1. FH7Lu8O8 [R3m, #160]: GGA-PBEsol hole effective mass (harmonic mean over directions) 1.093 m_0, modulus of rigidity (Hill average) 62.47 GPa, Young's modulus (Voigt–Reuss–Hill average) 161.4 GPa, Γ-point frequency of the computational cell's topmost phonon branch 1145 cm^-1, mixing energy relative to LuOF and LuOH in the R-3m structure 4.828 meV/atom, Poisson's ratio from the Hill-averaged bulk and shear moduli 0.292
2. PtZn3 [C2/m], neutral Pt-on-Zn antisite (site 3 of 3), 32-atom cell: HSE06 hybrid DFT electronic DOS in a window of about ±0.4 eV centered on the Fermi energy 0.264 states/eV per atom
3. La3Ru2 [R-3c, #167], neutral Ar interstitial, La-rich environment, 30 atoms per supercell: r2SCAN+SOC (remark: doubtful: it includes the strain energy of another functional's geometry) formation enthalpy 1.98 eV
4. Ni5PdSe5Te3 [Cm, #8]: MACE-MPA-0 (machine-learned potential) bulk modulus K 86 GPa